With HSE06 ΔSCF on r2SCAN+rVV10 geometries, we obtain for a surface Hf atom (bonded to 6 O, and to Cl of the adsorbate; 2.0 Å below the adsorbate-free surface's top heavy atom) beside intact adsorbed HfCl4 on hydroxylated monoclinic HfO2(-111), with 2.3 terminal OH, 2.3 bridging OH and 2.3 H2O per nm² (coverage 0.76 per nm²) (remark: its lab check passed, but had no case like this; a bond of the surface opens; less sure for a transition metal in a compound) a core-level Hf 4f7/2 binding-energy shift (relative to the substrate's own line) of 0.38 eV.